Calculations on neutral interstitial oxygen in tetragonal GaCaBa (space group P4/nmm) (24-atom host supercell, chemical potentials taken from the elemental phases) with LDA (remark: doubtful: it includes the strain energy of another functional's geometry) yield a formation energy of -5.67 eV.

Calculations on hexagonal InTi2 (space group P63/mmc) with r²SCAN yield a volume of 18.4 Å³/atom.

Calculations on Fe5Pt3Pd2 (space group P4/mmm) with HSE06 yield a computed band gap of 0.00 eV.

Calculations on the (010) surface of ScMoB2 (space group Amm2) (9.7 Å film) with HSE06 yield a work function of 3.57 eV.

Calculations on trigonal MnBaP2Se8 (space group P-3) with r²SCAN+rVV10 yield a magnetic moment of 0.25 μB/atom.

Calculations on a (110) slab of ZnCaBa (~11 Å thick, outermost Ba replaced by Eu) with HSE06 yield a density of states within about 0.2 eV of the Fermi level of 0.776 states/eV per atom, a spin polarisation near the Fermi level of 1.59 % and a largest spin moment on one atom of 7.029 μB.

With PBEsol+D3(BJ), we obtain for monoclinic BiSn4As2 (space group C2/m) a density of states within about 0.4 eV of the Fermi level of 0.405 states/eV per atom.

Calculations on neutral interstitial mercury in tetragonal ordered HgS0.5Se0.5 (space group I-42d) (32 atoms/cell) with r²SCAN yield a largest shift of a host atom of 1.585 Å.

Calculations on iron incorporated on the manganese sublattice in tetragonal Al2Ni2PtCoMn2 (space group P-4m2) (1 out of 8) with SevenNet-l3i5 (machine-learned potential) yield a substitution energy of 0.39 eV.

With WC, we obtain for SrNi2In2 (space group C2/m) a density of states within about 0.2 eV of the Fermi level of 0.678 states/eV per atom.

Calculations on a (001)-oriented monoclinic InIrO4 surface (space group P2/c) (slab thickness = 10.6 Å) with r²SCAN yield a density of states within about 0.2 eV of the Fermi level of 0.638 states/eV per atom.

Calculations on a (100)-oriented orthorhombic Sr3AsSb surface (space group Pmmn) (slab thickness = 4.7 Å) with r²SCAN yield a surface energy of 0.68 J/m2.

Calculations on a (110)-oriented cubic ZnAuY2 surface (space group Fm-3m) (slab thickness = 5.0 Å) with PBEsol yield a surface energy of 1.13 J/m2.

With r²SCAN, we obtain for the (010) surface of BaMgO2 (space group Pnma) (6.9 Å film) (remark: doubtful: the cells may differ in a second way, such as a distortion that only some of them made, so their differences needn't come from the stated change) an ionization potential of 4.82 eV.

With SevenNet-0 (machine-learned potential), we obtain for orthorhombic ordered MnAl1.5Ga1.5 (space group C222) a volume of 14.3 Å³/atom.

Calculations on tellurium incorporated on the niobium sublattice in monoclinic NbLaBa2O6 (space group C2/m) (1 out of 4) with PBEsol (remark: doubtful) yield a net spin moment of the cell of 0.110 μB and a largest spin moment on one atom of 0.019 μB.

Calculations on C14 Laves phase Na2K with HSE06 yield a density of states within about 0.4 eV of the Fermi level of 0.516 states/eV per atom.

Calculations on the (110) surface of BaMg3Ga2 (space group C2/m) (8.8 Å film) with HSE03 yield a computed band gap of 0.00 eV.

With PET-MAD-S 1.6 (machine-learned potential), we obtain for rhombohedral Pt5W (space group R32) a lowest optical phonon at the zone centre (negative if imaginary) of 59.80 cm⁻¹.

Calculations on the (11-20) surface of YHfP2 (space group R-3m) (5.7 Å film) with r²SCAN+SOC yield a computed band gap of 0.00 eV.

With LDA, we obtain for a (10-11)-oriented rhombohedral In2Ti2N surface (space group R-3m) (slab thickness = 8.1 Å) (remark: doubtful: it includes the strain energy of another functional's geometry) a surface energy of 2.00 J/m2.

Calculations on a neutral vacancy on the iron sublattice in tetragonal AuFe2Hf5 (space group I4/mcm) (32-atom host supercell, chemical potentials taken from the elemental phases) with LDA (remark: doubtful: it includes the strain energy of another functional's geometry) yield a formation energy of 2.13 eV.

Calculations on monoclinic Rh4YCe3P4 (space group C2) with PBEsol yield a density of states within about 0.4 eV of the Fermi level of 1.817 states/eV per atom and an energy of mixing from YRhP and CeRhP in the I41md structure of 1.696 meV/atom.

With r²SCAN, we obtain for cubic WVNb2 (space group Fm-3m) a lattice constant a of 6.393 Å, a density of 10.69 g/cm³, a mean distance to the nearest neighbour of 2.768 Å and a shortest distance between two atoms of 2.768 Å.

Calculations on a (10-10)-oriented trigonal CrKS2 surface (space group P-3m1) (slab thickness = 6.2 Å) with SCAN+rVV10 (remark: doubtful: it includes the strain energy of another functional's geometry) yield a surface energy of 0.68 J/m2.

With HISS, we obtain for chromium incorporated on the niobium sublattice (site 2 of 2) in trigonal Mo2Nb2S3Se5 (space group P3m1) (1 out of 6) a net spin moment of the cell of 4.892 μB and a largest spin moment on one atom of 2.921 μB.

Calculations on neutral antisite hafnium on the tin sublattice (site 1 of 2) in tetragonal Sn2ZrHfS8 (space group I-4m2) (24-atom host supercell, chemical potentials taken from the elemental phases) with PBEsol yield a formation energy of -2.32 eV.

With BEEF-vdW, we obtain for monoclinic Cr2Y2CSi2 (space group C2/m) a density of states within about 0.4 eV of the Fermi level of 0.524 states/eV per atom.

With PBEsol, we obtain for Pt substituting for Ru in TaRuRh2 (space group P4/mmm) (1 in 8) a density of states within about 0.4 eV of the Fermi level of 0.723 states/eV per atom.

With r²SCAN+rVV10, we obtain for molybdenum incorporated on the magnesium sublattice in orthorhombic MgSiN2 (1 out of 8) a net spin moment of the cell of 2 μB and a largest spin moment on one atom of 1.129 μB.

With HSE06, we obtain for Sb substituting for Se (site 3 of 4) in Li2ZnGeSe4 (space group Pc) (1 in 16) a lattice constant a of 6.620 Å, a lattice constant b of 7.013 Å, a lattice constant c of 10.64 Å, a mean distance from the doped site to its 4 nearest neighbours of 2.743 Å and a change in volume per atom of 1.835 %.

With PET-MAD-S 1.6 (machine-learned potential), we obtain for a (001)-oriented rock-salt PbPo surface (slab thickness = 9.9 Å) a surface energy of 0.26 J/m2.